When a normal Si–N bond close to the interface of nitrided SiO₂ on Si(110) (0.2 Å into the amorphous SiO2 from interface 1, total charge 0, reaction: Si-N + H2 → Si-H + H-N) is calculated with r2SCAN+rVV10 + transition-state theory with a kT/h prefactor (remark: one path at one site in one model; may include a change elsewhere in the stack; not checked against measurements), the log10 kf (kf in s⁻¹, ZPE-corrected) at 125 °C is 0.2, the log10 kf (kf in s⁻¹, ZPE-corrected) at 400 °C is 5.6, the log10 of the reverse-reaction rate per second with zero-point vibrational energy correction, 125 °C is -8.5 and the log10 of the reverse-reaction rate per second with zero-point vibrational energy correction, 400 °C is 0.5.
We ran BEEF-vdW + harmonic transition-state theory on rescaled rev-vdW-DF2 geometries and vibrations on outward diffusion of Cl at the Rh(110) surface (1.6 Cl atoms/nm², from its most stable site 2.15 to 4.3 Å deep to that on the surface) (remark: not checked against measurements; metastable, as a structure with a displaced host atom lies over 1 eV lower; a lower route may have been missed) and found that its common logarithm of the first-order rate constant (s⁻¹) at 200 °C is 10.8, its common logarithm of the first-order rate constant (s⁻¹) at 300 °C is 11.2 and its common logarithm of the first-order rate constant (s⁻¹) at 400 °C is 11.5.
We ran HSE06 on r2SCAN geometries on an In atom (bonded to 5 O; 3.09 Å from the defect) at an O vacancy with one H 2.8 Å away (charge -1; as H on metal; the missing O was bonded to 4 In; the metals nearest to the vacant site are In at 1.8 Å, In at 2.1 Å, In at 2.1 Å, In at 2.6 Å and In at 3.7 Å) in amorphous In2O3 (remark: such values missed their lab check, which had only other elements; a learned potential made the glass; it may ionize in a larger cell; metals trap two of the electrons, and in HSE06 such forms are almost never as stable as charge +1) and found that its ¹¹⁵In nuclear quadrupole coupling constant (C_Q) is 367 MHz.
When the etch reaction LaF3(s) + 3 Hacnac(g) → La(acnac)3(g) + 3 HF(g) (acnac = 4-iminopent-2-en-2-olate) of bulk LaF3 (space group P-3c1) is calculated with RPBE//r2SCAN+rVV10 (remark: only r2SCAN+rVV10 has a lab check's verdict), the energy change of the overall reaction per etched atom is 3.58 eV.
When an Er atom occupying an Al lattice site (Er_{Al}) in AlGa₇As₈ (space group #216) (alloy with ordered site occupancies) is calculated with hybrid DFT (HSE06), the distance between Er and its nearest neighbor As in the 0 charge state is 2.69 Å and the distance of the Er atom from the lattice site, charge 0 is 0.11 Å.
We ran ωB97X-D3(BJ) on the homogeneous gas-phase protolytic reaction between MoOCl₃I and HI producing MoOCl₂I₂ and HCl and found that its new Mo–I bond length in the first product is 2.63 Å, its first-product Mayer bond order for the newly created Mo–I bond is 1.18, its q_Mo (Hirshfeld, product 1) is 0.71 e, its length of the newly formed H–Cl bond in the second product is 1.28 Å and its Mayer bond order (MBO) of the newly formed H–Cl bond in the second product is 0.99.
When a GaS homobilayer, both layers in the same orientation, stacked AbbA AbbA (2 GPa out-of-plane compression, bottom-to-top site notation, anions capitalized) is calculated with HSE06-D3(BJ) on r2SCAN+rVV10 geometries (remark: not checked against measurements; sensitive to the layer spacing, which this method didn't relax), the enthalpy (energy) relative to the AbbA BccB stacking is 170.64 meV per unit cell.
We ran DFT (r2SCAN) on the 10 O atoms (those within 4 Å of the defect) at interstitial H (charge -1; as H on metal; nearest metals In at 1.8 Å, Zn at 2.4 Å, Zn at 2.5 Å, In at 2.8 Å and Zn at 3.0 Å) in amorphous 2:1:3 indium-gallium-zinc oxide (remark: not checked against measurements; a learned potential made the glass; usually not the lowest form at this charge; without the cell's charged background, about 0.2 eV higher per unit of positive charge) and found that its site-averaged initial-state O 1s CLBE shift relative to the same sites without the defect is -0.08 eV.
When polar orthorhombic (Pca21) HfO2 with Y on 6.25% of the cation sites, Ce on 3.12% of the cation sites and compensating vacancies on 1.56% of the O sites (stress-free, one quasi-random Hf29Y2CeO63 cell, single domain, axis 1 the long one and 3 along the polarization as counted from fluorite) is calculated with DFT (r2SCAN) (remark: not checked against measurements), the piezoelectric tensor element e33 is -1.21 C m⁻², the piezoelectric tensor element e31 is -1.56 C m⁻², the piezoelectric tensor element e32 is -1.41 C m⁻², the piezoelectric tensor element e15 is -0.22 C m⁻² and the piezoelectric tensor element e24 is 0.59 C m⁻².
We ran rev-vdW-DF2 on MoI₄ adsorbed on the Cl-precovered (8.1 nm⁻²), Si-terminated (112) surface of tetragonal MoSi₂ (cell cross-section 1.24 nm^2) (remark: the layer has a lower arrangement that the search missed; may include a further rebuilding of the surface; a rough estimate, and no saddle; the path's top lies elsewhere) and found that its ΔE_pen of the molecule through the layer, relative to the free gas-phase molecule is 0.63 eV.
We ran rev-vdW-DF2 on atomic C on the Si/Ti-terminated C54-TiSi2(131) surface (cell axes ordered a < b < c, 1.4 C/nm², global-minimum site) and found that its vertical position of C above the clean surface's outermost atoms is 0.27 Å, its C–Si NN distance is 1.81 Å, its C–Ti NN distance is 2.15 Å and its C Bader charge is -2.14 e.
When Au on Si's site next to Sn on Si's site in diamond cubic Si (space group Fd-3m) (charge +1, spin 1, about C3v symmetry, nucleus: Au with 3 Si at 2.42 Å and 1 Sn at 2.70 Å, part of the defect and with the most spin) is calculated with PBEsol on HSE06 geometries (remark: the ground state is unsure), the atomic spin population (Voronoi partitioning) is 0.257 electrons.
We ran ωB97M-V/SMD//B3LYP-D4 with 12 explicit outer waters on the reaction of [Mn(H₂O)₆]³⁺ with C₂H₃O₂⁻ in water to give [Mn(C₂H₃O₂)(H₂O)₅]²⁺ and H₂O (ligand, in any protonation state: acetate) (remark: this method missed its lab check; the method's mean absolute error on like measurements is 2.5 log units) and found that its lg K for complex formation at 25 °C is 7.4 and its standard Gibbs free energy change for the reaction at 25 °C is -42.5 kJ mol⁻¹.
When an O vacancy near the interface of SiO₂ on the polar faces of 4H-SiC (3.5 Å into the amorphous SiO2 from interface 1, the Si face, (0001), of 4H-SiC against SiO2, total charge 0, reaction: Si-Si + NH3 → Si-NH2 + H-Si) is calculated with HISS (remark: one path at one site in one model; the bonds that change differ from those named; more than one step, with one saddle converged; not checked against measurements), the Ea,fwd is 3.86 eV and the reverse energy barrier is 4.45 eV.
When SiH₂I₂(ads) on TaSi₂(101̄2) (Si-term., 3.9 N(CH₃)₂/nm² preadsorbed) (cell cross-section 1.53 nm^2) is calculated with optB88-vdW//rev-vdW-DF2 (remark: the same calculation in rev-vdW-DF2 missed its lab check on clean surfaces; an adsorbed state may be short-lived; it may split as it lands; it binds differently on the clean surface), the adsorption energy penalty vs. the clean surface (positive = weaker binding) is 0.61 eV.
When a pair made of a C vacancy and the H interstitial (V_{C}–Hᵢ) in zincblende SiC (3C polytype, charge 0, C2v symmetry, local vibrational mode: the 2nd highest of 2, a bend or wag of H across its bonds to Si and Si) is calculated with RPBE at r2SCAN's lattice, the vibrational frequency in the harmonic approximation is 1002 cm^-1.
We ran r2SCAN on HSE06 geometries on a pair made of a Lu atom occupying a Hf lattice site and a Nb atom occupying a Hf lattice site (Lu_{Hf}–Nb_{Hf}) in monoclinic HfO₂ (charge +1, spin 1/2, about C1 symmetry, nucleus: Lu with 7 O at 2.15 to 2.33 Å, part of the defect, 2.33 Å from the atom with the most spin) (remark: the isotropic part lacks core polarization) and found that its isotropic ¹⁷⁵Lu hyperfine coupling a is -15.2 MHz and its anisotropic ¹⁷⁵Lu hyperfine constant b (A∥ = a + 2b) is 0.37 MHz.
We ran DFT (PBEsol) on the band of the rock of CH3 bonded to C (mixed with the rock of CH2 bonded to C and N; the lower in wavenumber of 2 such; one mode per cell) at the reacting site before the step N-Hf(NH2)(NEtMe)2* + NH3 → N-Hf(NH2)2(NEtMe)* + HNEtMe (earlier: Hf(NEtMe)4 binds at N-H and loses NEtMe as HNEtMe, then NH3 replaces the grafted group's NEtMe with NH2, releasing HNEtMe) on β-Si₃N₄(0001) (NH₂: 6.0 nm⁻², NH: 6.0 nm⁻²) (supercell cross-section 1.5 nm²) (remark: not checked against measurements) and found that its infrared band strength per cell for out-of-plane polarisation is 1.3 km/mol.
When dissolved Pt in NbC (space group Fm-3m) (rich limits set by the pure elements or spontaneous vacancies, ignoring other compounds) is calculated with optB86b-vdW on r2SCAN geometries (remark: the same calculation in r2SCAN missed its lab check; this route is in doubt), the Q (V_Nb mechanism, equilibrium, Nb-rich, from the most stable site) is 7.67 eV, the equilibrium activation energy for diffusion by the C vacancy mechanism, relative to its most stable site (Nb-rich limit) is 3.09 eV, the equilibrium activation energy for diffusion by the Nb vacancy mechanism, relative to its most stable site (C-rich limit) is 7.30 eV and the Q (V_C mechanism, equilibrium, C-rich, from the most stable site) is 3.22 eV.
We ran r2SCAN+rVV10//rev-vdW-DF2 on SiH3Cl adsorbed on Si-terminated tetragonal WSi2(112) precovered with 14.5 Si per nm² (1.24 nm² cell) (remark: the same calculation in rev-vdW-DF2 missed its lab check on clean surfaces; the surface itself rearranges; the layer rearranges into a lower form than its reference; an adsorbed state may be short-lived; the search may have missed a lower arrangement of the layer) and found that its adsorption energy, with more negative values meaning stronger binding is -0.60 eV and its adsorption energy penalty vs. the clean surface (positive = weaker binding) is -0.25 eV.
We ran rev-vdW-DF2 on an ordered monolayer of the phosphonic acid C8H19O3P (R-PO(OH)2 → RPO3H* + H*, R = octyl, H* on a surface anion) on bare tetragonal SrTiO3(001), TiO2-ended (3.3 molecules/nm², 1 per cell) (remark: this kind of calculation missed its lab check) and found that its film thickness from the topmost atom of the uncoated substrate to the topmost atom of the monolayer, ignoring hydrogen is 8.8 Å.
When a Zn atom (bonded to 5 O at 1.92 to 2.33 Å) in a-GaZnO (Ga:Zn = 2:1) (defect-free quenched configuration #7) is calculated with DFT (r2SCAN) (remark: such values missed their lab check; a learned potential made the glass), the ⁶⁷Zn NMR quadrupolar coupling parameter C_Q is 26.7 MHz and the EFG tensor asymmetry is 0.73.
When an F atom (in F5W; bonded to W; F-W 1.87 Å) of the adsorbed product of the step WF6 → WF5* + F* on bare wurtzite ZnO(10-10) (coverage 0.75 per nm²) is calculated with r2SCAN+rVV10 (remark: the product may have lower forms), the height h above the top non-H atom of the adsorbate-free slab is 3.8 Å.
We ran LAK with a full core hole on r2SCAN geometries on the O atom (of those within 4 Å) whose 1s level changes most at an O vacancy (charge +2) in a-GaZnO (Ga:Zn = 1:1) (remark: such values missed their lab check; a learned potential made the glass; most sites include a lasting rearrangement of the glass) and found that its O K-edge XAS onset energy averaged over 36 sites (at a cross section of 0.25 Mb, broadened by 1 eV, aligned to the experimental ZnO peak) is 532.33 eV, its O K-edge XANES onset energy (minimum across 36 sites, 0.25 Mb cross-section criterion, 1 eV broadening, energy scale aligned with the measured ZnO peak) is 531.25 eV, its highest site-resolved O K-edge NEXAFS onset (36 sites, threshold of 0.25 Mb, spectra broadened by 1 eV and calibrated to the experimental peak of ZnO) is 533.20 eV, its 1σ scatter of the O K-edge XAS onset over 36 sites is 0.49 eV, its photon energy at which the O K-edge cross-section first reaches 0.25 Mb, averaged over the 12 sites bonded to 2 Ga and 1 Zn (1 eV broadening, calibrated to the measured ZnO peak) is 532.28 eV and its photon energy at which the O K-edge cross-section first reaches 0.25 Mb, averaged over the 3 sites bonded to 2 Ga and 2 Zn (1 eV broadening, calibrated to the measured ZnO peak) is 532.51 eV.
When the aqueous cleavage of the Ge-Si bond of GeH3-SiH3 (a cluster model of SiGe) by acid hydrolysis with H3O⁺ (3 further explicit waters, etchant at 1 mol/L, an alternative to the lowest path found, dissociative path) is calculated with LC-ωPBE-D3(BJ)/SMD//B3LYP-D4 (remark: this method missed its lab check; rough, as a constrained structure stands in for a saddle; ωB97M-V's barriers for Ge and SiGe are far above those from measured etch rates), the overall free-energy barrier ΔG‡ (25 °C, largest climb from the reactants or any earlier minimum) is 212.7 kJ mol⁻¹.
When an In atom (bonded to 5 O; 3.92 Å from the defect) at interstitial H (charge -1; as a hydroxyl; nearest metals In at 2.5 Å, In at 2.5 Å, In at 2.6 Å, In at 2.9 Å and In at 2.9 Å) in amorphous In-Zn oxide (In:Zn = 5:1) is calculated with LAK on r2SCAN geometries (remark: such values missed their lab check, which had only other elements; a learned potential made the glass; the structure isn't a minimum in HSE06; it may ionize in a larger cell; metals trap two of the electrons, and in HSE06 such forms are almost never as stable as charge +1; includes a lasting rearrangement of the glass), the ¹¹⁵In nuclear quadrupole coupling constant (C_Q) is 161 MHz.
When a pair made of a Be atom occupying a Ga lattice site and a Ge atom occupying a Ga lattice site (Be_{Ga}–Ge_{Ga}) in monoclinic Ga₂O₃ (charge +1, spin 1/2, on the Ga site with 4 O at a mean 1.84 Å and the Ga site with 4 O at a mean 1.84 Å, about C1 symmetry, nucleus: O with 1 Be at 1.60 Å and 2 Ga at 1.84 to 1.95 Å, 2.65 Å from the atom with the most spin) is calculated with r2SCAN on HSE06 geometries (remark: in a test radical the isotropic part was over 25% off the all-electron value), the isotropic ¹⁷O hyperfine constant A_iso is -8.18 MHz and the anisotropic ¹⁷O hyperfine coupling constant b (A∥ = a + 2b) is -9.75 MHz.
When substitutional magnesium at the Hf site in the 180° polarization domain wall lying on (100) in Pca2_1 HfO₂ (same tetragonal distortion in both domains, no polar-layer offset, q = -2, defect at nonpolar parent coordinates (0, 0, 0), 51 Å² of DW per defect) is calculated with HSE06 on r2SCAN+rVV10 geometries (remark: not checked against measurements; uncorrected for its images' field, which can attract the wall), the absolute value of the defect energy difference between the two domains is 0.007 eV.
We ran TASK on r2SCAN geometries on F-43m InAs with [Ca_In] = 1.1×10²¹ cm⁻³ (6.25% of In sites) (non-SOC calculation, ordered array of charge-neutral dopants, undoped r2SCAN+rVV10 cell parameters) (remark: the same calculation in HSE06 missed its lab check) and found that its absorption-edge blueshift of the pristine host in the rigid-band approximation (RBA) at equivalent hole doping is 0.574 eV, its optical effective mass of the undoped host at the same hole concentration in the rigid-band approximation is 0.484 m0 and its unscreened ħω_p (undoped host, rigid bands, same hole concentration) is 1.78 eV.
When Al(N(CH₃)₃)* decomposition to Al* and N(CH₃)₃* on aluminum-terminated Ni₂Al₃(101̄1) is calculated with harmonic transition-state theory on RPBE//rev-vdW-DF2, the base-10 logarithm of the forward reaction rate constant in s⁻¹ at 200 °C is 7.0, the base-10 logarithm of the forward reaction rate constant in s⁻¹ at 300 °C is 8.2, the base-10 logarithm of the forward reaction rate constant in s⁻¹ at 400 °C is 9.0 and the base-10 logarithm of the per-site reverse rate constant in s⁻¹ at 300 °C and unit coverages is 10.5.
When HI adsorbed on the Ir(111) surface with 1.9 preadsorbed Cp ligands per nm² (cell cross-section 1.61 nm^2) is calculated with optB88-vdW//rev-vdW-DF2 (remark: the same calculation in rev-vdW-DF2 missed its lab check on clean surfaces; the layer rearranges into a lower form than its reference), the adsorption energy, with more negative values meaning stronger binding is -0.54 eV.
When CHCCHCHO_ads on platinum (111) is calculated with rev-vdW-DF2, the total net Bader charge summed over the adsorbate atoms is -0.33 e, the work function change upon adsorption at one adsorbate per 1.29 nm² is -0.66 eV and the highest harmonic wavenumber of the adsorbate is 3035 cm^-1.